Computed values

Compound & Symmetry & Functional & Remark & Energy of formation [eV/atom] \\
\hline
LiGa3 & Pm-3m, No. 221 & MACE-MPA-0 (machine-learned potential) & - & -0.19 \\
CaAg2S2 & I41/amd, No. 141 & DFT-PBEsol & - & -0.86 \\
ZrIrSn & P-62m & DFT-HSE06 & - & -0.92 \\
HfCoIn5 & P4/mmm, No. 123 & DFT-HSE06 & - & 0.00 \\
ZrScZn4 & P63mc, No. 186 & PET-OMAD-S (machine-learned potential) & - & -0.33 \\
YGaCu2O2Se2 & P4mm, No. 99 & SCAN+rVV10 & doubtful: it includes the strain energy of another functional's geometry & -1.44 \\
ScAu6Zn & Cm, No. 8 & DFT-r2SCAN & doubtful: it includes the strain energy of another functional's geometry & -0.31 \\
Ga2AlAs3 & Cm, No. 8 & PBEsol+D3 & doubtful: it includes the strain energy of another functional's geometry & -0.34 \\
RbKNaP & P63mc, No. 186 & DFT-HSE06 & - & -0.27 \\
Sc4Sb2Se9 & Cm, No. 8 & rev-vdW-DF2 & - & -1.22 \\
LaLuO3 & P3m1 & DFT-PBEsol & - & -3.51 \\
Zn2MnPN4 & Amm2 & MACE-MPA-0 (machine-learned potential) & - & -0.33 \\
Cs2VBr4I2 & I4/mmm, No. 139 & DFT-PBEsol & - & -1.34 \\
Ag3SnF7 & R3m, No. 160 & DFT-HSE06 & doubtful: it includes the strain energy of another functional's geometry & -1.77 \\
K2Pd & P6/mmm, No. 191 & DFT-PBEsol & - & 0.30 \\
Na2CaGe & Fm-3m & OFR2 & - & -0.12 \\
SnMo3Se2Te6 & P3m1, No. 156 & r²SCAN+rVV10 & - & -0.26 \\
PtAg3 & Pm-3m, No. 221 & r²SCAN+SOC & - & 0.00 \\
Cs5AuO2Te & P4/mmm, No. 123 & SCAN+rVV10 & doubtful: it includes the strain energy of another functional's geometry & -1.24 \\
ordered CdSn0.5Ge0.5Sb2 & Ama2, No. 40 & DFT-r2SCAN & - & 0.00 \\
Ru2NiSi2 & P3m1, No. 156 & RPA@PBEsol & doubtful: it includes the strain energy of another functional's geometry & 0.10 \\
LaIrSbO6 & P-31c, No. 163 & MS-B86bl & doubtful: it includes the strain energy of another functional's geometry & -1.67 \\
MgLaNi2Ga2 & P-3m1 & vdW-DF-cx & doubtful: it includes the strain energy of another functional's geometry & -0.44 \\
ZrTe2O6 & P-3m1, No. 164 & r²SCAN+D3(BJ) & - & -1.96 \\